According to GGA-PBE, orthorhombic Ca2Zr2SO5 (Pmn21) has a m_e* of 0.90 m₀.

At the GFN1-xTB (tight binding) level, monoclinic ordered Sn0.2Si0.8C (Cm) shows a m_e* of 0.43 m₀.

At the GGA-PBEsol level, monoclinic NaSbTeSe (P2/m) shows a m_e* of 0.15 m₀.

At the PBEsol+D3(BJ) level, orthorhombic ordered Sn0.5Si0.25Ge0.25O2 (Pmmm) shows a m_e* of 0.19 m₀.

At the PBE+D3(BJ) level, Ti2CO2 (I-4m2) shows a m_e* of 0.72 m₀.

According to GGA-PBE, GeSiO4 (C2) has a m_e* of 0.63 m₀.

At the DFT-LDA level, rhombohedral ordered WSe1.75S0.25 (R3m) shows a m_e* of 0.54 m₀.

According to GGA-PBEsol, Be2Mg3O5 (Imm2) has a m_e* of 0.39 m₀.

At the optB88-vdW level, HfZrN2I2 (R3m) shows a m_e* of 0.93 m₀.

According to r²SCAN+D3(BJ), a nanosheet of tetragonal CdCl2 (cadmium chloride) (P-4m2) (1-layer) has a m_e* of 0.56 m₀.

According to GGA-PBEsol, tetragonal BaH2GeO4 (I-42d) has a m_e* of 0.42 m₀.

At the GGA-PBE level, Cd2Zn2SeTe3 (Pmm2) shows a m_e* of 0.06 m₀.

According to GGA-PBE, HfZrSn2O8 (I-4) has a m_e* of 0.42 m₀.

At the GLLB-SC level, SnGeSi8C10 (C222) shows a m_e* of 0.32 m₀.

According to rev-vdW-DF2, a nanosheet of monoclinic ordered HfSnS1.5Se2.5 (Cm) (2-layer-thick film) has a m_e* of 0.61 m₀.

According to rev-vdW-DF2, a nanosheet of trigonal H2NiO2 (P-3m1) (1-layer) has a m_e* of 0.72 m₀.